formula	space group	theory	result
ScMgZnSn	Pmmm	r2SCAN	occupation n_5p per Sn atom 3.7; Sn 5p-band center vs. E_F (occupied states) -3.02 eV
BiMg₂InO₆	R3	r2SCAN	occupation n_6s per Bi atom 1.0; mean energy of the filled bismuth 6s states measured from the valence band edge -8.31 eV; occupation n_6p per Bi atom 1.1; mean energy of the filled bismuth 6p states measured from the valence band edge -3.57 eV; occupation n_5s per In atom 0.6; mean energy of the filled indium 5s states measured from the valence band edge -4.52 eV
TlMnNbTe3	P21/m	r2SCAN+rVV10	occupation n_6s per Tl atom 1.9; Tl 6s-band center vs. E_F (occupied states) -5.57 eV; occupation n_6p per Tl atom 1.1; occupation n_3d per Mn atom 5.6; Mn 3d-band center vs. E_F (occupied states) -3.15 eV; occupation n_4d per Nb atom 4.3
YbIn₂	P6₃/mmc	r2SCAN	occupation n_5d per Yb atom 1.8; Yb 5d-band center vs. E_F (occupied states) -3.33 eV; occupation n_4f per Yb atom 13.8; Yb 4f-band center vs. E_F (occupied states) -0.30 eV; occupation n_5s per In atom 0.9; In 5s-band center vs. E_F (occupied states) -6.29 eV
orthorhombic EuNbO₃	-	r2SCAN	occupation n_2p per O atom 4.9; O 2p-band center vs. E_F (occupied states) -6.28 eV
AgInF₄	P2₁/c	r2SCAN	occupation n_2p per F atom 5.6; mean energy of the filled fluorine 2p states measured from the valence band edge -4.48 eV
Ni₆Ge₂B	P6̄2m	r2SCAN	occupation n_2p per B atom 2.8; B 2p-band center vs. E_F (occupied states) -4.62 eV
ordered Y₃In₀.₂₅Ga₁.₇₅	I4/mcm	r2SCAN	occupation n_4s per Ga atom 1.2; Ga 4s-band center vs. E_F (occupied states) -6.08 eV; occupation n_4p per Ga atom 2.6; Ga 4p-band center vs. E_F (occupied states) -1.47 eV
ZrTi₂Ni₃PdAs₄	Pm	r2SCAN	occupation n_4d per Zr atom 3.1; Zr 4d-band center vs. E_F (occupied states) -3.10 eV; occupation n_3d per Ti atom 3.0; Ti 3d-band center vs. E_F (occupied states) -2.33 eV; occupation n_3d per Ni atom 8.9; Ni 3d-band center vs. E_F (occupied states) -2.26 eV
Sc4InN2S	P-6m2	r2SCAN	occupation n_2p per N atom 4.2; N 2p-band center vs. E_F (occupied states) -4.16 eV; occupation n_3p per S atom 4.8; S 3p-band center vs. E_F (occupied states) -4.75 eV
K₃TlF₄	Amm2	r2SCAN	occupation n_3p per K atom 6.0; mean energy of the filled potassium 3p states measured from the valence band edge -12.50 eV; occupation n_6s per Tl atom 1.8; mean energy of the filled thallium 6s states measured from the valence band edge -3.39 eV; occupation n_6p per Tl atom 0.5; mean energy of the filled thallium 6p states measured from the valence band edge -3.37 eV
Sr5Fe4WO15	C2/m	r2SCAN+U	occupation n_3d per Fe atom 5.6; mean energy of the filled iron 3d states measured from the valence band edge -5.73 eV; occupation n_5d per W atom 3.0; mean energy of the filled tungsten 5d states measured from the valence band edge -5.20 eV; occupation n_2p per O atom 5.1; mean energy of the filled oxygen 2p states measured from the valence band edge -2.73 eV
Rb₃Tl₃HgF₈	R3̄m	r2SCAN	occupation n_4p per Rb atom 6.0; mean energy of the filled rubidium 4p states measured from the valence band edge -8.60 eV; occupation n_6s per Tl atom 1.8; mean energy of the filled thallium 6s states measured from the valence band edge -2.37 eV; occupation n_6p per Tl atom 0.5; mean energy of the filled thallium 6p states measured from the valence band edge -2.61 eV
La₃Mg₂Pt₂AuIn	Amm2	r2SCAN	occupation n_5d per La atom 2.3; La 5d-band center vs. E_F (occupied states) -2.32 eV; occupation n_4f per La atom 0.2; La 4f-band center vs. E_F (occupied states) -1.91 eV; occupation n_5d per Pt atom 9.0; Pt 5d-band center vs. E_F (occupied states) -3.33 eV
TaPdTe2	P21/c	r2SCAN+rVV10	occupation n_5p per Te atom 4.2; Te 5p-band center vs. E_F (occupied states) -3.57 eV
Sc6Ni2Pt	Immm	r2SCAN	occupation n_3d per Sc atom 1.9; Sc 3d-band center vs. E_F (occupied states) -1.55 eV; occupation n_3d per Ni atom 8.9; Ni 3d-band center vs. E_F (occupied states) -2.30 eV; occupation n_5d per Pt atom 9.0; Pt 5d-band center vs. E_F (occupied states) -3.80 eV
Fr₂KCuF₆	Fm3̄m	r2SCAN	occupation n_3p per K atom 6.0; mean energy of the filled potassium 3p states measured from the valence band edge -10.30 eV; occupation n_3d per Cu atom 8.7; mean energy of the filled copper 3d states measured from the valence band edge -2.92 eV; occupation n_2p per F atom 5.7; mean energy of the filled fluorine 2p states measured from the valence band edge -1.44 eV
YAgF4	Cmmm	r2SCAN	occupation n_4d per Ag atom 10; mean energy of the filled silver 4d states measured from the valence band edge -0.83 eV; occupation n_4d per Y atom 0.9; mean energy of the filled yttrium 4d states measured from the valence band edge -5.04 eV; occupation n_2p per F atom 5.6; mean energy of the filled fluorine 2p states measured from the valence band edge -4.37 eV
Cu₂MnGaTe₄	I4̄2m	r2SCAN+rVV10	occupation n_3d per Cu atom 9.8; Cu 3d-band center vs. E_F (occupied states) -2.30 eV; occupation n_3d per Mn atom 5.4; Mn 3d-band center vs. E_F (occupied states) -3.23 eV; occupation n_4s per Ga atom 1.2; Ga 4s-band center vs. E_F (occupied states) -7.19 eV
C₂₄H₃₀N₈O₆S₂	P1̄	r2SCAN+rVV10	occupation n_2p per N atom 3.9; mean energy of the filled nitrogen 2p states measured from the valence band edge -5.63 eV; occupation n_3p per S atom 1.4; mean energy of the filled sulfur 3p states measured from the valence band edge -7.33 eV
Cs2UB2O7	C2/c	r2SCAN	occupation n_5p per Cs atom 5.9; mean energy of the filled cesium 5p states measured from the valence band edge -6.37 eV; occupation n_6d per U atom 1.7; mean energy of the filled uranium 6d states measured from the valence band edge -3.37 eV; occupation n_5f per U atom 2.5; mean energy of the filled uranium 5f states measured from the valence band edge -1.68 eV
Zr₃CSe₃	P2₁/m	r2SCAN	occupation n_4d per Zr atom 2.8; occupation n_2p per C atom 3.3; C 2p-band center vs. E_F (occupied states) -3.42 eV; occupation n_4p per Se atom 4.5; Se 4p-band center vs. E_F (occupied states) -3.40 eV
C₁₈H₂₈CoN₆O₁₂	P1̄	r2SCAN+rVV10	occupation n_2p per C atom 2.4; mean energy of the filled carbon 2p states measured from the valence band edge -6.46 eV; occupation n_2p per O atom 4.7; mean energy of the filled oxygen 2p states measured from the valence band edge -4.82 eV
NbMnNiIr	Pmmm	r2SCAN	occupation n_4d per Nb atom 4.3; Nb 4d-band center vs. E_F (occupied states) -3.28 eV; occupation n_3d per Mn atom 5.7; Mn 3d-band center vs. E_F (occupied states) -2.68 eV; occupation n_3d per Ni atom 8.8; Ni 3d-band center vs. E_F (occupied states) -2.11 eV
SrLaAsO	Pmc21	r2SCAN+rVV10	occupation n_4p per As atom 4.3; mean energy of the filled arsenic 4p states measured from the valence band edge -1.29 eV; occupation n_2p per O atom 5.0; mean energy of the filled oxygen 2p states measured from the valence band edge -3.43 eV
Ca3Ti2O7	I4/mmm	r2SCAN	occupation n_3d per Ti atom 2.0; mean energy of the filled titanium 3d states measured from the valence band edge -3.53 eV; occupation n_2p per O atom 5.1; mean energy of the filled oxygen 2p states measured from the valence band edge -2.28 eV
AuZr₄N₃	P6₃/mmc	r2SCAN	occupation n_5d per Au atom 9.5; Au 5d-band center vs. E_F (occupied states) -4.75 eV; occupation n_4d per Zr atom 2.6; Zr 4d-band center vs. E_F (occupied states) -3.51 eV; occupation n_2p per N atom 4.1; N 2p-band center vs. E_F (occupied states) -5.28 eV
La₆NiPt₂	P2₁/c	r2SCAN	occupation n_5d per Pt atom 8.9; Pt 5d-band center vs. E_F (occupied states) -3.61 eV
CaMgNi	P6̄2m	r2SCAN	occupation n_3d per Ni atom 9.2; Ni 3d-band center vs. E_F (occupied states) -1.30 eV
La₆Au₅Zn	Immm	r2SCAN	occupation n_5d per La atom 2.3; La 5d-band center vs. E_F (occupied states) -2.26 eV; occupation n_4f per La atom 0.2; La 4f-band center vs. E_F (occupied states) -1.90 eV; occupation n_5d per Au atom 9.5; Au 5d-band center vs. E_F (occupied states) -4.88 eV
Fe2SbCl8	C2/m	r2SCAN+U+rVV10	occupation n_3d per Fe atom 6.1; mean energy of the filled iron 3d states measured from the valence band edge -4.77 eV; occupation n_5s per Sb atom 1.9; mean energy of the filled antimony 5s states measured from the valence band edge -8.08 eV; occupation n_5p per Sb atom 1.9; occupation n_3p per Cl atom 5.5
Zr₅Ni₄P₄	I4/m	r2SCAN	occupation n_4d per Zr atom 3.2; Zr 4d-band center vs. E_F (occupied states) -2.40 eV; occupation n_3d per Ni atom 8.9; Ni 3d-band center vs. E_F (occupied states) -2.18 eV; occupation n_3p per P atom 3.8; P 3p-band center vs. E_F (occupied states) -4.71 eV